{"formula": "TiCo2Pt", "sg": "P4/mmm", "case": "biaxially strained by -2.25% in the (001) plane", "xc": "WC", "magnetization M [μB/atom]": 0.45}
{"formula": "CrC4", "sg": "P4/mnc", "xc": "DFT-HSE06", "remark": "doubtful", "magnetization M [μB/atom]": 0.57}
{"formula": "BeMn3Se4", "sg": "Cm", "xc": "DFT-r2SCAN", "magnetization M [μB/atom]": 0.00}
{"formula": "CdRhF6", "sg": "R-3", "xc": "HISS", "magnetization M [μB/atom]": 0.12}